DFT results

When Ba3InO (space group Pm-3m) is calculated with PBEsol+SOC, the density of electronic states g(E) within roughly 0.2 eV on either side of the Fermi level is 0.903 states/eV per atom.

When BaAuP (space group P63/mmc) is calculated with LDA, the V/N is 24.4 Å³ per atom.

When Zr2STe3 (space group Cm) is calculated with r²SCAN+D3(BJ), the calculated bandgap energy is 0.00 eV.

We ran MACE-MPA-0 (machine-learned potential) on ordered Ta0.25Nb0.75 (space group Cmcm) (remark: without LO-TO splitting) and found that its highest phonon wavenumber at q = 0 (without LO–TO splitting) is 205 cm⁻¹.